gaseous MoCl(NCMe)2⁺, quintet, rearranged, cation of: bis(acetonitrile)chloromolybdenum; B2GP-PLYP-D3(BJ)//ωB97X-D3(BJ); ΔE<sub>elec</sub>(triplet − quintet): 0.31 eV